Simulation summary

compound  system  functional  remark  log10(r(Cu(111))/r(H-terminated SiC)) at 150 °C  log10(r(Cu(111))/r(H-terminated SiC)) at 250 °C
bare Cu(111) versus 4H-SiC(0001), with one H on each top Si atom  initial uptake of tetrakis(tert-butoxo)hafnium with no inhibitor, precursor pressure of 10 Pa  transition-state theory on r2SCAN+rVV10 (no better than guessing on published processes)  this method missed its lab check on sticking probabilities; first steps on ideal surfaces, not a film's selectivity; this approach missed its lab check on selectivity; uptake on H-terminated SiC is rough  30.2  25.4